Computed values

r2SCAN meta-GGA run on non-crystalline InGaZnO4 formed by cooling at 270 kelvin per picosecond, In atom (with a share of the trapped electrons; neighbours O at 2.10, 2.11, 2.17 and 2.18 Å; nearest metal In at 2.86 Å; 2.38 Å from the defect) at an O vacancy holding one H (charge -1; as H on metal; the missing O was bonded to 2 In and 1 Ga; nearest metals In at 1.8 Å, Ga at 2.1 Å, In at 2.4 Å, In at 3.5 Å and Ga at 3.5 Å) (remark: such values missed their lab check, which had only other elements; a learned potential made the glass; it may ionize in a larger cell; metals trap two of the electrons, and in HSE06 such forms are almost never as stable as charge +1) finished: QCC C_Q for In-115 = 179 MHz, asymmetry parameter of the nuclear quadrupole interaction = 0.32